At the ωB97X-D3(BJ) level, TS(ZnCl₂ + H → ZnCl + HCl, gas-phase abstraction) (reaction path with spin multiplicity 2) shows an imaginary frequency magnitude of 706 1/cm, a Zn–H distance for the extra bond between the two reactants of 1.72 Å, an order of the additional zinc-hydrogen bond between the two reacting species from Mayer analysis of 0.50, a Σq_Hirshfeld (atoms of reactant 1) of -0.01 e and a sum of atomic spin populations over the first reactant of 0.85.

At the ωB97X-D3(BJ) level, the transition state of the gas-phase protolysis MoO2I2 + N2H4 → MoO2(NH2NH)I + HI (singlet path, step 2 of 2) shows an imaginary frequency magnitude of 526 1/cm and a Σq_Hirshfeld (atoms of reactant 1) of -0.26 e.

At the ωB97X-D3(BJ) level, the transition state of the gas-phase reaction MoH2Cp2 + SiH3OH → MoH(OSiH3)Cp2 + H2 (singlet path; second reactant: a molecular model of a lone silanol, in its smallest model; surface modeled: silica) shows an imaginary frequency magnitude of 675 1/cm, a Mo–H distance for the extra bond between the two reactants of 2.33 Å, an order of the additional molybdenum-hydrogen bond between the two reacting species from Mayer analysis of 0.19 and a Σq_Hirshfeld (atoms of reactant 1) of 0.58 e.

According to ωB97X-D3(BJ), the transition state for the gas-phase abstraction reaction RhH(CO)₄ + CH₃ → Rh(CO)₄ + CH₄ (reaction path with spin multiplicity 2) has an imaginary frequency magnitude of 123 1/cm, a Σq_Hirshfeld (atoms of reactant 1) of -0.03 e and a sum of atomic spin populations over the first reactant of 0.14.

At the ωB97X-D3(BJ) level, the transition state of the gas-phase reaction CH3C(O)OH + SiF(OSiH3)3 → HF + Si(OSiH3)3(OC(O)(CH3)) (singlet path; second reactant: a molecular model of a fluoride; surface modeled: silica) shows an imaginary frequency magnitude of 256 1/cm and a Σq_Hirshfeld (atoms of reactant 1) of 0.21 e.

At the ωB97X-D3(BJ) level, the transition structure for the gas-phase conversion of CH₃CH₂SH and Si(CH₃)(OSiH₃)₃ into CH₄ and Si(OSiH₃)₃(SCH₂CH₃) (singlet path; second reactant: a molecular model of a methyl; surface modeled: a low-k organosilicate) shows an imaginary frequency magnitude of 1111 1/cm, a H–Si distance for the extra bond between the two reactants of 1.78 Å, an order of the additional hydrogen-silicon bond between the two reacting species from Mayer analysis of 0.19 and a Σq_Hirshfeld (atoms of reactant 1) of 0.00 e.

According to ωB97X-D3(BJ), the transition state of the gas-phase silylation Cu(P(CH3)3)(acac) + SiH4 → Cu(P(CH3)3)(SiH3) + Hacac (singlet path; Hacac: acetylacetone (enol), acac: acetylacetonate) has an imaginary frequency magnitude of 1311 1/cm, a Cu–H distance for the extra bond between the two reactants of 1.78 Å, an order of the additional copper-hydrogen bond between the two reacting species from Mayer analysis of 0.19 and a Σq_Hirshfeld (atoms of reactant 1) of 0.22 e.

According to ωB97X-D3(BJ), the transition state of the gas-phase reaction MoOF4 + Si(OH)(OSiH3)3 → MoO(OH)F3 + SiF(OSiH3)3 (singlet path; second reactant: a molecular model of a lone silanol; surface modeled: silica) has an imaginary frequency magnitude of 67 1/cm and a Σq_Hirshfeld (atoms of reactant 1) of 0.06 e.

According to ωB97X-D3(BJ), the transition state of the gas-phase reaction Ru(cyclo[CHCHCHCHN])(EtCp) + C6H5OH → Ru(OC6H5)(EtCp) + cyclo[CHCHCHCHNH] (singlet path; second reactant: a molecular model of a phenolic hydroxyl; surface modeled: an oxidised carbon mask, or a resist) has an imaginary frequency magnitude of 1087 1/cm and a Σq_Hirshfeld (atoms of reactant 1) of 0.15 e.

At the ωB97X-D3(BJ) level, the transition state of the gas-phase ligand exchange Ir(acac)(CO)2 + SiH(CH3)3 → IrH(CO)2 + Si(CH3)3(OC(CH3)(CHC(CH3)(O))) (singlet path, step 1 of 2; acac: acetylacetonate) shows an imaginary frequency magnitude of 147 1/cm, an Ir–Si distance for the extra bond between the two reactants of 2.76 Å, an order of the additional iridium-silicon bond between the two reacting species from Mayer analysis of 0.25 and a Σq_Hirshfeld (atoms of reactant 1) of -0.06 e.

At the ωB97X-D3(BJ) level, the TS of the protolysis NbF₅(g) + HN(CH₃)₂(g) → Nb(N(CH₃)₂)F₄(g) + HF(g) (on the singlet potential energy surface) shows an imaginary frequency magnitude of 108 1/cm and a Σq_Hirshfeld (atoms of reactant 1) of -0.12 e.

At the ωB97X-D3(BJ) level, the transition state of the gas-phase protolysis Pt(MeCp)(CH3)3 + CH3OH → Pt(CH3O)(MeCp)(CH3)2 + CH4 (on the singlet potential energy surface) shows an imaginary frequency magnitude of 1321 1/cm and a Σq_Hirshfeld (atoms of reactant 1) of 0.18 e.